Relaxed structures from a DFT study of Ti(N(CH3)2)2Cl2 adsorbed on Al-terminated γ-TiAl(110) precovered with 3.7 N(CH3)2 per nm²

They can include metastable forms and reference structures, such as a clean host or a free molecule. Learned potentials proposed many of the starting structures, and made any amorphous part.

A slab (Al48C10H30N5Ti36), relaxed in rev-vdW-DF2 with the first 48 atoms held:
129
Lattice="12.1905 0 0 -4.0635 11.2331 0 0 0 30" pbc="T T F"
Al 0 1.404 6
Al 4.064 1.404 6
Al 8.127 1.404 6
Al 0 4.212 6
Al 4.064 4.212 6
Al 8.127 4.212 6
Al 0 7.021 6
Al 4.064 7.021 6
Al 8.127 7.021 6
Al 0 9.829 6
Al 4.064 9.829 6
Al 8.127 9.829 6
Ti 2.032 0 7.404
Ti 6.095 0 7.404
Ti 10.159 0 7.404
Ti 2.032 2.808 7.404
Ti 6.095 2.808 7.404
Ti 10.159 2.808 7.404
Ti -2.032 5.617 7.404
Ti 2.032 5.617 7.404
Ti 6.095 5.617 7.404
Ti -2.032 8.425 7.404
Ti 2.032 8.425 7.404
Ti 6.095 8.425 7.404
Al 0 1.404 8.808
Al 4.064 1.404 8.808
Al 8.127 1.404 8.808
Al 0 4.212 8.808
Al 4.064 4.212 8.808
Al 8.127 4.212 8.808
Al 0 7.021 8.808
Al 4.064 7.021 8.808
Al 8.127 7.021 8.808
Al 0 9.829 8.808
Al 4.064 9.829 8.808
Al 8.127 9.829 8.808
Ti 2.032 0 10.212
Ti 6.095 0 10.212
Ti 10.159 0 10.212
Ti 2.032 2.808 10.212
Ti 6.095 2.808 10.212
Ti 10.159 2.808 10.212
Ti -2.032 5.617 10.212
Ti 2.032 5.617 10.212
Ti 6.095 5.617 10.212
Ti -2.032 8.425 10.212
Ti 2.032 8.425 10.212
Ti 6.095 8.425 10.212
Al -0.024 1.381 11.616
Al 8.14 1.436 11.601
Al 0 4.212 11.606
Al 4.025 4.173 11.644
Al 8.165 4.252 11.644
Al 0.025 7.044 11.616
Al 4.05 6.989 11.601
Al 0.011 9.841 11.64
Al 4.064 9.829 11.581
Al 8.117 9.817 11.64
Al 4.07 1.425 11.655
Al 8.121 6.999 11.655
Ti 10.091 0 12.919
Ti 2.1 8.425 12.919
Ti 2.071 0.013 13
Ti 6.13 0.035 13.032
Ti 1.86 2.777 13.031
Ti 6.219 2.854 12.99
Ti -1.859 5.648 13.032
Ti 5.971 5.57 12.99
Ti -2.071 8.412 13
Ti 6.061 8.39 13.033
Ti 10.194 2.847 13.08
Ti 1.997 5.578 13.079
Al 8.168 1.428 14.333
Al 4.023 6.997 14.333
Al 4.064 9.829 14.29
Al 4.064 1.382 14.428
Al 8.128 7.042 14.429
Al 8.083 9.799 14.431
Al 0.044 9.859 14.431
Al -0.077 1.327 14.47
Al 4.003 4.168 14.478
Al 8.187 4.256 14.477
Al 0.078 7.098 14.47
Al 0.002 4.213 14.74
N 4.152 2.733 15.922
N 8.041 5.69 15.922
N 0.199 8.516 15.946
N 7.929 11.142 15.946
H 6.27 2.818 16.1
H 5.923 5.609 16.101
H 2.316 8.503 16.125
H 5.811 11.156 16.124
H 2.061 2.723 16.339
H -2.059 5.697 16.337
H -1.886 8.514 16.323
H -2.177 11.143 16.323
N 0.007 4.215 16.598
C 5.387 2.639 16.729
C 6.806 5.785 16.73
H 10.813 2.646 16.796
H 1.393 5.783 16.784
C 1.429 8.647 16.755
C 6.698 11.013 16.755
C 3.02 2.663 16.871
C 9.174 5.755 16.87
C -0.942 8.558 16.883
C -3.122 11.099 16.883
H 5.482 1.633 17.179
H 6.713 6.791 17.182
H 1.489 9.654 17.21
H 6.638 10.008 17.213
H 3.063 1.723 17.45
C -0.718 3.275 17.416
C 0.736 5.158 17.409
H 5.364 3.38 17.546
H 6.828 5.042 17.545
H 9.133 6.693 17.453
H -0.916 9.489 17.476
H -3.148 10.168 17.475
H 10.748 0.528 17.566
H 0.899 0.714 17.587
H 3.08 3.501 17.587
H 9.113 4.915 17.582
H -0.898 7.71 17.587
H 1.442 7.901 17.567
H -0.035 2.611 17.994
H 0.056 5.824 17.987
H -1.355 3.784 18.17
H 1.375 4.651 18.162
